DFT results

r²SCAN+rVV10 gives MnPO3F (space group P63mc) a formation energy of -2.5 eV/atom.

PBE gives Heusler Fe2TiSn (space group Fm-3m) a formation energy of -0.3 eV/atom.

r2SCAN predicts that Cs2ZnSiTe4 (space group C222) has a formation energy of -0.7 eV/atom.

r²SCAN+rVV10 gives Li2MgPd3In2 (space group Pmmm) (spin polarisation off) a formation energy of -0.6 eV/atom.

r2SCAN predicts that Bi2S11 (space group Pmn21) has a formation energy of -0.1 eV/atom.

HSEsol predicts that TlAlI4 (space group Pmn21) has a formation energy of -0.8 eV/atom.

r²SCAN+rVV10 predicts that InTaI6 (space group P-31c) has a formation energy of -0.5 eV/atom.

r²SCAN+rVV10 predicts that NbOBr2 (space group P-1) has a formation energy of -1.8 eV/atom.

r²SCAN+rVV10 predicts that KNaSb2S4 (space group P1) has a formation energy of -0.8 eV/atom.

r2SCAN predicts that LaTl (space group Cmcm) (spin polarisation off) has a formation energy of -0.5 eV/atom.

r2SCAN gives Cs5CoCl5F3 (space group P4mm) a formation energy of -2.2 eV/atom.

r2SCAN predicts that Cu2NiO3 (space group C2/m) has a formation energy of -0.8 eV/atom.